Computed values

Within PBEsol on rescaled r2SCAN geometries, cleavage fracture on a (111) plane decorated with Cr_Cu substitutional defects in Cu (copper) (Fm3̄m, No. 225) (1 Cr per 4 primitive in-plane unit cells (planar density 4.52 × 10¹⁴ cm⁻²), electrically neutral cell, fracture plane between layers initially 2.06 Å apart) (remark: not checked against measurements) is found to have a W_sep(with Cr) − W_sep(pure) per Cr atom for rigid cleavage of 0.11 eV, an ideal cleavage strength (rigid separation, estimated at the opening where the r2SCAN stress peaks) of 24.1 GPa and a relative change in peak traction compared with the pure crystal, estimated at the r2SCAN peak opening of 1.7 %.